Ni3Sn in P63/mmc, Al substituting for Sn, 1 in 6 by MACE-MPA-0 (machine-learned potential) => energy of substitution -0.85 eV
ordered PtS1.5Te0.5 in #156, S-site N (site 2 of 3), 1-in-12 replacement by PBE+D3(BJ) => energy of substitution 3.61 eV
6H-SiC in #186, C-site B (site 2 of 3), 1-in-24 replacement by MACE-MPA-0 (machine-learned potential) => energy of substitution 1.70 eV
4H-CdI2, I-site Se (site 1 of 2), 1-in-16 replacement by r2SCAN+D4 (remark: doubtful: it includes the strain energy of another functional's geometry) => energy of substitution 2.00 eV
AlBSb2 in #115, B-site Si, 1-in-8 replacement by SevenNet-0 (machine-learned potential) => energy of substitution -0.55 eV
NbMoAl10 in #148, Mo-site Mn, 1-in-4 replacement by r2SCAN+rVV10 (remark: doubtful) => energy of substitution 0.89 eV
Pt6TiSi2 in P3, Sb substituting for Si (site 1 of 2), 1 in 6 by GGA-PBEsol => energy of substitution 1.31 eV
ZnGa2O4 in #141, Zn-site Au, 1-in-4 replacement by SevenNet-0 (machine-learned potential) => energy of substitution 4.20 eV
Be4NiSi in #216, Be-site Al, 1-in-16 replacement by GGA-PBEsol (remark: doubtful) => energy of substitution 1.57 eV
As2Te3 in #12, As-site Ge (next to 6 Te), 1-in-12 replacement by DFT-LDA (remark: doubtful: it includes the strain energy of another functional's geometry) => energy of substitution 0.01 eV
EuB6 in #221, Eu-site Na, 1-in-4 replacement by GGA-PBEsol => energy of substitution 2.90 eV
Cd2Zn2SiGeS8 in C2/m, Al substituting for Ge, 1 in 4 by r²SCAN (remark: doubtful: it includes the strain energy of another functional's geometry) => energy of substitution -1.97 eV